Within WC, TiZrCN [P4/mmm, tetragonal] is found to have an electronic DOS in a window of about ±0.2 eV centered on the Fermi energy of 0.306 states/eV per atom and an average band velocity magnitude at EF of 6.511 10⁵ m/s.

Mo4TaN4 [I4/m, tetragonal] was studied in optB88-vdW, where its electronic DOS in a window of about ±0.2 eV centered on the Fermi energy equals 0.316 states/eV per atom.

Mn3NP [Cmcm, orthorhombic] was studied in DFT (PBEsol), where its electronic DOS in a window of about ±0.2 eV centered on the Fermi energy equals 0.611 states/eV per atom, its electron spin polarization in an energy window around EF equals -45.36 %, its VRH shear modulus G equals 113.6 GPa, its aggregate Young's modulus Y (VRH) equals 296.5 GPa, its largest local spin magnetic moment μ_spin equals 1.886 μ_B and its VRH Poisson's ratio equals 0.306.

FePt2Ni [P4/mmm, tetragonal] (+1.5% (001) biaxial strain) was studied in DFT (r2SCAN), where its electronic DOS in a window of about ±0.2 eV centered on the Fermi energy equals 0.580 states/eV per atom, its average band velocity magnitude at EF equals 4.249 10⁵ m/s, its electron spin polarization in an energy window around EF equals -56.98 %, its largest local spin magnetic moment μ_spin equals 3.508 μ_B, its total energy per atom referenced to zero strain equals 5.502 meV atom⁻¹ and its mean in-plane stress (negative in compression) equals 4.262 GPa.

Within BEEF-vdW, Hf2RePt [P4/mmm, tetragonal] is found to have an electronic DOS in a window of about ±0.2 eV centered on the Fermi energy of 0.520 states/eV per atom and an average band velocity magnitude at EF of 4.814 10⁵ m/s.

Within MGGAC, Ag4Au5Zn [P2/m] is found to have an electronic DOS in a window of about ±0.2 eV centered on the Fermi energy of 0.264 states/eV per atom.

MoNi3 [P63/mmc] was studied in DFT (r2SCAN), where its electronic DOS in a window of about ±0.2 eV centered on the Fermi energy equals 0.988 states/eV per atom.

Within BEEF-vdW, LaZnSi2 [P2_1/m, monoclinic] is found to have an electronic DOS in a window of about ±0.2 eV centered on the Fermi energy of 0.373 states/eV per atom.